Formula; Space group; Theory; Rms displacement along one axis at 0 K (Mn) [Å]; Rms displacement along one axis at 0 K (Pt) [Å]; Rms displacement along one axis at 0 K (O) [Å]
MnO₆Pt₃; #65; r²SCAN+U; 0.045; 0.024; 0.049